- triclinic K₂NaH₂IO₆·4H₂O(001) surface (P1̄, triclinic): DFT-r2SCAN ionization potential (IP) 5.60 eV